rVV10 gives the (11-20) surface of BiPd (P63/mmc) (8.5 Å film) a work function Φ of 4.55 eV.
DFT (PBE) predicts that the TiTaSi4 (010) surface (Amm2, orthorhombic) (5.3 Å film) has a work function Φ of 4.80 eV.
DFT (PBE) predicts that the Co4HfZrSi4 (010) surface (C2/m, monoclinic) (5.6 Å film) has a work function Φ of 4.52 eV.
DFT (PBE) gives the CrMoCN (11-20) surface (P3m1, trigonal) (5.6 Å film) (remark: doubtful) a work function Φ of 4.20 eV.
Experiment gives TiN (Fm-3m) a work function of 4.5 eV. DFT (PBE) predicts that the (001) surface of rock-salt TiN (Fm-3m) (19.1 Å film) has a work function Φ of 2.95 eV.
optB88-vdW gives the RhPb2 (101) surface (I4/mcm, tetragonal) (4.4 Å film) a work function Φ of 4.18 eV.
r2SCAN+rVV10 gives the W2Ga5 (100) surface (P4/mbm, tetragonal) (9.1 Å film) a work function Φ of 4.57 eV.
DFT (PBE) predicts that the (110) surface of TiNbSi4 (F222) (6.2 Å film) has a work function Φ of 4.21 eV.
DFT (PBEsol) predicts that the (110) surface of TaVC2 (P4/mmm) (10.8 Å film) has a work function Φ of 3.95 eV.
DFT (PBEsol) gives a (001) film of PtAl (about 7 Å thick, with Ge for the outermost Al) a work function Φ of 4.68 eV.
DFT (PBEsol) gives a (10-10) film of AuCuSn2 (about 7 Å thick, with In for the outermost Sn) a work function Φ of 3.98 eV.
PBE+D3(BJ) predicts that a sheet of FeS (P4/nmm, tetragonal) (2 layers) (remark: doubtful) has a work function Φ of 4.82 eV.
DFT (PBEsol) predicts that the (110) surface of PdNiSi2 (P4mm) (9.1 Å film) has a work function Φ of 4.83 eV.
DFT (PBEsol) predicts that the BaSi2 (11-20) surface (P6/mmm, hexagonal) (12.3 Å film) has a work function Φ of 3.09 eV.
DFT (PBE) gives the L12 LaSn3 (111) surface (8.3 Å film) a work function Φ of 3.75 eV.
DFT (PBEsol) gives the (001) surface of FeSi-type OsSi (P213) (11.9 Å film) a work function Φ of 4.95 eV.